DFT results

The recoil ejection of Mg from the surface of initially clean MgO(100) in which O is replaced by 2 F, 2.8 per square nanometre (outermost surface Mg, 4-fold coordinated to F, kicked straight out along the normal, lateral cell area 1.41 nm², 0 K) was studied in RPBE on r2SCAN geometries (remark: not checked against measurements), where its E_removal (neutral Mg to infinite separation, unrelaxed) equals 12.11 eV.
Within HSE06 on r2SCAN geometries, the recoil ejection of ZrF from the surface of m-ZrO2(-111) (bare, then O exchanged for 2 F, 0.8/nm²) (collective outward-normal kick to ZrF including bridging ligands, 5 Zr-O, 1 Zr-F and 1 F-Zr surface bonds, Zr 1.15 Å below the highest atom, 1.33 nm² cell, 0 K) (remark: not checked against measurements) is found to have an unrelaxed removal energy of neutral ZrF (all atoms fixed) of 21.09 eV.
Within PBEsol on r2SCAN geometries, the recoil ejection of F from the surface of rearranged form of fluorinated wurtzite ZnO(10-10), with F (kick 25° from the outward normal at a random open azimuth to the F atom, which has 2 F-Zn bonds to the surface and is outermost, 1.34 nm² cell at 0 K) (remark: not checked against measurements) is found to have an E_removal (neutral F to infinite separation, unrelaxed) of 5.54 eV.
The recoil ejection of Si from the surface of α-cristobalite SiO2(101) at a coverage of 4.9 F/nm² (Si recoil perpendicular to and away from the surface, site 2.44 Å below the outermost atom, 4 Si–O surface bonds, cell area 1.63 nm², 0 K) was studied in RPBE on r2SCAN geometries (remark: not checked against measurements), where its E_removal (neutral Si to infinite separation, unrelaxed) equals 20.08 eV.
Within PBEsol on r2SCAN geometries, the recoil ejection of CuH from the surface of copper (111) (clean starting surface, added hydrogen coverage 4.6 nm⁻²) (outward normal recoil on the CuH moiety as a whole, bridging ligands shared with neighbours included, surface coordination 9 Cu-Cu/1 Cu-H/2 H-Cu, Cu 0.91 Å down from the highest atom, 0.66 nm² surface cell, 0 K) (remark: the same calculation in r2SCAN missed its lab check on differences between elements' cohesive energies) is found to have an unrelaxed removal energy of neutral CuH (all atoms fixed) of 5.21 eV.
The recoil ejection of S from the surface of molybdenum (110) (clean starting surface, added sulfur coverage 10.7 nm⁻²) (outermost surface S, 3-fold coordinated to Mo, kicked straight out along the normal, lateral cell area 0.84 nm², 0 K) was studied in PBEsol on r2SCAN geometries (remark: the same calculation in r2SCAN missed its lab check on differences between elements' cohesive energies), where its E_removal (neutral S to infinite separation, unrelaxed) equals 5.96 eV.
The recoil ejection of HfF from the surface of initially clean amorphous HfO2 in which O is replaced by 2 F, 10.0 per square nanometre (collective outward-normal kick to HfF including bridging ligands, 3 Hf-O, 2 Hf-F and 1 F-Hf surface bonds, Hf 3.39 Å below the highest atom, 1.19 nm² cell, 0 K) was studied in HSE06 on r2SCAN geometries (remark: not checked against measurements; a learned potential made the glass), where its unrelaxed removal energy of neutral HfF (all atoms fixed) equals 20.40 eV.
Within r2SCAN+rVV10 on r2SCAN geometries, the recoil ejection of Ga from the surface of GaN(0001) covered with ¾ Cl per top-layer Ga (outward normal kick, Ga site with 3 Ga-N and 2 Ga-Cl bonds to the surface, 2.12 Å down from the uppermost atom, 1.05 nm² surface cell at 0 K) (remark: not checked against measurements) is found to have an E_removal (neutral Ga to infinite separation, unrelaxed) of 10.37 eV.
Within RPBE on r2SCAN geometries, the recoil ejection of W from the surface of initially bare W(110), then modified (added O: 4.7 per nm²) (kick along the outward normal to the W atom, which has 10 W-W and 2 W-O bonds to the surface and lies 1.15 Å below the highest atom, 0.85 nm² cell at 0 K) (remark: the same calculation in r2SCAN missed its lab check on differences between elements' cohesive energies; the free atom's calculated spin isn't the real one's) is found to have an E_removal (neutral W to infinite separation, unrelaxed) of 10.00 eV.
Within HSE06 on r2SCAN geometries, the recoil ejection of H from the surface of Si0.5Ge0.5(100)-(2×1), with one H on each dimer atom, then modified (added HF: 2.4 per nm²) (kick along the outward normal to the H atom, which has 1 H-Ge bond to the surface and lies 1.66 Å below the highest atom, 1.22 nm² cell at 0 K) (remark: not checked against measurements) is found to have an E_removal (neutral H to infinite separation, unrelaxed) of 3.17 eV.
Within r2SCAN+rVV10 on r2SCAN geometries, the recoil ejection of SiF from the surface of H/Si(110) (initially one H atop each surface Si) with 4.8 × 10¹⁴ cm⁻² of the H replaced by F (COM kick to SiF along the outward normal, 3 Si-Si bonds to slab, group's Si at depth 1.29 Å from topmost atom, A_cell = 1.25 nm², T = 0 K) (remark: the same calculation in r2SCAN missed its lab check on differences between elements' cohesive energies) is found to have an unrelaxed removal energy of neutral SiF (all atoms fixed) of 6.76 eV.
Within r²SCAN, the recoil ejection of AlF from the surface of α-Al2O3(0001) originally bare, then O → 2 F substitution at 5.1 per nm² (collective outward-normal kick to AlF including bridging ligands, 2 Al-O, 2 Al-F and 1 F-Al surface bonds, Al 1.70 Å below the highest atom, 1.37 nm² cell, 0 K) (remark: not checked against measurements) is found to have an unrelaxed removal energy of neutral AlF (all atoms fixed) of 12.82 eV.
The recoil ejection of SiH from the surface of (0001) surface of β-Si3N4 bearing 6.0 Si-H and 6.0 NH per nm² (surface-normal impulse toward the vacuum on all of SiH, linked to the slab by 3 Si–N bonds, its Si located 1.16 Å below the uppermost atom, 1.50 nm² cell at 0 K) was studied in PBEsol on r2SCAN geometries (remark: not checked against measurements), where its unrelaxed removal energy of neutral SiH (all atoms fixed) equals 13.49 eV.
The recoil ejection of H2O from the surface of a-InGaZnO4 with OH (reconstructed) + 5.2 HCl nm⁻² (non-covalently held H2O, kicked as one body along the outward surface normal, O depth 1.08 Å from the topmost atom, 1.16 nm² cell, 0 K) was studied in PBEsol on r2SCAN geometries (remark: not checked against measurements; a learned potential made the glass), where its unrelaxed removal energy of neutral H2O (all atoms fixed) equals 1.26 eV.
The recoil ejection of NH3 from the surface of pristine TiN(100) after an uptake of 11.2 H atoms nm⁻² (center-of-mass impulse on NH3 along the outward normal, with its N atom 0.49 Å below the highest atom and 1 N-Ti bond to the substrate, cell area 0.71 nm², T = 0 K) was studied in PBEsol on r2SCAN geometries (remark: not checked against measurements), where its unrelaxed removal energy of neutral NH3 (all atoms fixed) equals 1.22 eV.
The recoil ejection of F from the surface of surface-fluorinated bixbyite In2O3(111), 3.4 bridging F nm⁻² (kick 25° from the outward normal at a random open azimuth to the outermost F, which has 2 F-In bonds to the surface, 1.78 nm² cell at 0 K) was studied in PBEsol on r2SCAN geometries (remark: not checked against measurements), where its E_removal (neutral F to infinite separation, unrelaxed) equals 5.03 eV.